First-principles data

SOGGA gives MnZnF4 in P21/c (remark: not the ground state) a net magnetization of 0.83 μB per atom.

r²SCAN predicts that neutral helium in an interstitial position in trigonal potassium lithium mercury fluoride KLiHgF6 in P312 (simulation box of 27 atoms) has a maximum atomic displacement in the host lattice of 0.108 Å.